We ran r2SCAN+rVV10 on the O(i) (q = 0) defect in FeLaBa2O6 in Fm-3m (30 atoms per supercell) (remark: not the ground state) and found that its net magnetic moment of the simulation cell (spin only) is 9 Bohr magnetons and its maximum local spin moment is 2.546 Bohr magnetons. We ran DFT (PBEsol) on P substituting for O (site 5 of 5) in H2CuSeO5 in P-1 (1 in 20) (remark: doubtful: the moment doesn't fit the electron count, so bands are partly filled on this k-mesh) and found that its net magnetic moment of the simulation cell (spin only) is 3.667 Bohr magnetons and its maximum local spin moment is 0.629 Bohr magnetons. When the Vac(Al) (q = 0) defect (site 6 of 7) in Al7P3As4 in P1 (28 atoms per supercell) is calculated with TASK (remark: doubtful: the moment doesn't fit the electron count, so bands are partly filled on this k-mesh), the net magnetic moment of the simulation cell (spin only) is 2.328 Bohr magnetons and the maximum local spin moment is 0.342 Bohr magnetons. When the Bi(Sn) defect in SnZr3O8 in P-43m (sublattice concentration 1/4) is calculated with LMBJ, the net magnetic moment of the simulation cell (spin only) is 1 Bohr magnetons and the maximum local spin moment is 0.175 Bohr magnetons. When the Cd(Mn) defect in SnRhMnTi in F-43m (sublattice concentration 1/8) is calculated with r2SCAN meta-GGA (remark: doubtful: the moment doesn't fit the electron count, so bands are partly filled on this k-mesh), the net magnetic moment of the simulation cell (spin only) is 19.15 Bohr magnetons and the maximum local spin moment is 3.473 Bohr magnetons. We ran DFT (PBEsol) on the As(O) defect (site 1 of 4) in Zn2SiO4-V (sublattice concentration 1/16) (remark: doubtful) and found that its net magnetic moment of the simulation cell (spin only) is 0.500 Bohr magnetons and its maximum local spin moment is 0.177 Bohr magnetons. We ran DFT (PBEsol) on Ni substituting for Co (site 1 of 2) in Co3C2Se2O10 in C2/m (1 in 6) (remark: doubtful: the moment doesn't fit the electron count, so bands are partly filled on this k-mesh) and found that its net magnetic moment of the simulation cell (spin only) is 16.5 Bohr magnetons and its maximum local spin moment is 2.534 Bohr magnetons. When Mn substituting for Cu in 2H-CuAlO2 in P63/mmc (1 in 8) is calculated with DFT (PBEsol), the net magnetic moment of the simulation cell (spin only) is 4 Bohr magnetons and the maximum local spin moment is 3.324 Bohr magnetons. When the Ni(Ge) defect in kesterite ZnCu2GeS4 in I-4 (sublattice concentration 1/5) is calculated with vdW-DF2, the net magnetic moment of the simulation cell (spin only) is 1.998 Bohr magnetons and the maximum local spin moment is 0.973 Bohr magnetons. We ran DFT (PBEsol) on the Ag(Zn) defect in Al2ZnO4 spinel (sublattice concentration 1/8) and found that its net magnetic moment of the simulation cell (spin only) is 1 Bohr magnetons and its maximum local spin moment is 0.373 Bohr magnetons. When Hf substituting for Cu in chalcopyrite CuBSe2 in I-42d (1 in 8) is calculated with DFT (PBEsol) (remark: doubtful: the moment doesn't fit the electron count, so bands are partly filled on this k-mesh), the net magnetic moment of the simulation cell (spin only) is 1.19 Bohr magnetons and the maximum local spin moment is 0.483 Bohr magnetons. We ran DFT (PBEsol) on the Ti(Mn) (q = 0) defect in MnTiO4 in P21/c (36 atoms per supercell) and found that its net magnetic moment of the simulation cell (spin only) is 3 Bohr magnetons and its maximum local spin moment is 2.386 Bohr magnetons. We ran vdW-DF2 on the N(O) defect (site 2 of 2) in LaSi2TaO8 in I-4 (sublattice concentration 1/32) and found that its net magnetic moment of the simulation cell (spin only) is 1.004 Bohr magnetons and its maximum local spin moment is 0.451 Bohr magnetons. When the P(S) defect in AcCsS2 in R-3m (sublattice concentration 1/14) is calculated with r2SCAN+D3(BJ), the net magnetic moment of the simulation cell (spin only) is 1 Bohr magnetons and the maximum local spin moment is 0.660 Bohr magnetons. When a neutral H interstitial in AcCoOsO6 in P312 (27-atom cell) is calculated with HSEsol, the net magnetic moment of the simulation cell (spin only) is 7 Bohr magnetons and the maximum local spin moment is 1.609 Bohr magnetons. We ran r2SCAN+rVV10 on the Mn(Ag) defect (site 2 of 2) in SnAg2BaS3Se in P1 (sublattice concentration 1/8) and found that its net magnetic moment of the simulation cell (spin only) is 4 Bohr magnetons and its maximum local spin moment is 4.193 Bohr magnetons. When the O(F) defect in Y2SrF8 in P4/mmm (sublattice concentration 1/24) is calculated with DFT (PBEsol), the net magnetic moment of the simulation cell (spin only) is 1 Bohr magnetons and the maximum local spin moment is 0.848 Bohr magnetons. When a neutral In vacancy (site 4 of 5) in In5Ga3Se5S3 in P3m1 (48-atom cell) is calculated with rVV10 (remark: doubtful: the moment doesn't fit the electron count, so bands are partly filled on this k-mesh), the net magnetic moment of the simulation cell (spin only) is 0.624 Bohr magnetons and the maximum local spin moment is 0.051 Bohr magnetons. We ran r2SCAN meta-GGA on the Vac(Te) (q = 0) defect (next to 3 Mo) in Mo3WS2Te6 in Imm2 (24 atoms per supercell) (remark: doubtful: the moment doesn't fit the electron count, so bands are partly filled on this k-mesh) and found that its net magnetic moment of the simulation cell (spin only) is 2.125 Bohr magnetons and its maximum local spin moment is 0.675 Bohr magnetons. When a neutral H interstitial in HgZn4S5 in I-4 (30-atom cell) is calculated with r2SCAN meta-GGA, the net magnetic moment of the simulation cell (spin only) is 0.928 Bohr magnetons and the maximum local spin moment is 0.095 Bohr magnetons. We ran r2SCAN+D3(BJ)-ATM on P substituting for Te (next to 5 La and 1 Te) in La3NTe3 in C2/m (8.33% P) and found that its net magnetic moment of the simulation cell (spin only) is 1 Bohr magnetons and its maximum local spin moment is 0.373 Bohr magnetons. We ran r2SCAN+rVV10 on the Ti(Zn) defect in chalcopyrite ZnGeAs2 (sublattice concentration 1/8) and found that its net magnetic moment of the simulation cell (spin only) is 2 Bohr magnetons and its maximum local spin moment is 1.266 Bohr magnetons. We ran r2SCAN meta-GGA on N substituting for O (next to 3 Al and 1 Mg) in Mg2GaAl3O8 in R3m (1 in 32) and found that its net magnetic moment of the simulation cell (spin only) is 1 Bohr magnetons and its maximum local spin moment is 0.607 Bohr magnetons. We ran r2SCAN+rVV10 on the Cl(F) defect (site 2 of 4) in Fe2BaF8 in C2 (sublattice concentration 1/24) and found that its net magnetic moment of the simulation cell (spin only) is 0.000 Bohr magnetons and its maximum local spin moment is 4.123 Bohr magnetons. We ran DFT-LDA on Nb substituting for Pt in PtS in P42/mmc (1 in 16) (remark: doubtful) and found that its net magnetic moment of the simulation cell (spin only) is 0.248 Bohr magnetons and its maximum local spin moment is 0.129 Bohr magnetons. We ran r2SCAN+D3(BJ)-ATM on the Vac(Zn) (q = 0) defect (site 6 of 7) in Zn7S2Te5 in R3m (42 atoms per supercell) (remark: doubtful) and found that its net magnetic moment of the simulation cell (spin only) is 0.428 Bohr magnetons and its maximum local spin moment is 0.073 Bohr magnetons. We ran OFR2 on As substituting for Se (site 3 of 5) in HfZr2SSe5 in P3m1 (1 in 20) (remark: doubtful) and found that its net magnetic moment of the simulation cell (spin only) is 0.333 Bohr magnetons and its maximum local spin moment is 0.049 Bohr magnetons. When the Al(V) defect in VMoTe4 in P-3m1 (sublattice concentration 1/6) is calculated with r2SCAN meta-GGA (remark: doubtful: the moment doesn't fit the electron count, so bands are partly filled on this k-mesh), the net magnetic moment of the simulation cell (spin only) is 5.875 Bohr magnetons and the maximum local spin moment is 1.556 Bohr magnetons. We ran DFT (PBEsol) on the Li(Be) defect in BeP2 in P41212 (sublattice concentration 1/16) (remark: doubtful) and found that its net magnetic moment of the simulation cell (spin only) is 0.324 Bohr magnetons and its maximum local spin moment is 0.039 Bohr magnetons. When the Mo(Ag) defect in chalcopyrite AlAgS2 (sublattice concentration 1/8) is calculated with r2SCAN meta-GGA, the net magnetic moment of the simulation cell (spin only) is 5 Bohr magnetons and the maximum local spin moment is 3.308 Bohr magnetons. We ran r2SCAN meta-GGA on the Va(O) (q = 0) defect (site 1 of 10) in V2NbTaO10 in P1 (28 atoms per supercell) and found that its net magnetic moment of the simulation cell (spin only) is 2 Bohr magnetons and its maximum local spin moment is 0.803 Bohr magnetons. We ran DFT (PBEsol) on the Fe(Sn) defect in chalcopyrite SnZnAs2 (sublattice concentration 1/10) (remark: doubtful: the moment doesn't fit the electron count, so bands are partly filled on this k-mesh) and found that its net magnetic moment of the simulation cell (spin only) is 3.75 Bohr magnetons and its maximum local spin moment is 2.826 Bohr magnetons.